DFT results

* HgP₂ [Pna2₁, #33]: DFT-LDA (remark: doubtful: it includes the strain energy of another functional's geometry) ΔH_f 0.00 eV/atom
* BaCaSn(001) slab [Pnma, #62], 19.1 Å thick: HSE06 hybrid DFT E_vac − E_CBM 1.87 eV